Simulation summary

MgBeS<sub>2</sub> (I-42d) by DFT-r2SCAN -> elastic constant (C11) 118 GPa, elastic constant (C12) 57.9 GPa, elastic constant (C13) 62.1 GPa, elastic constant (C33) 89.9 GPa, elastic constant (C44) 52.1 GPa, elastic constant (C66) 42.5 GPa
SrCaAgBi (F-43m), conduction electrons by r²SCAN + spin-orbit coupling (remark: The undoped crystal's own electrons and holes change the coefficient by 10 μV/K or more up to 10¹⁹ per cm³ at 300 K, up to 10²⁰ at 600 K and up to 10²⁰ at 900 K, and the second set's often at heavier doping and lower temperature too. Those values hang on the gap, and on giving electrons and holes the same relaxation time. r2SCAN usually makes a gap too narrow. HSE06 gives these bands a gap of 0.05 eV) -> Seebeck coefficient at 600 K (doping 1e+18 per cm³) -51 μV/K, Seebeck coefficient at 600 K (doping 1e+19 per cm³) -70 μV/K, Seebeck coefficient at 600 K (doping 1e+20 per cm³) -176 μV/K, Seebeck coefficient at 600 K (doping 1e+21 per cm³) -106 μV/K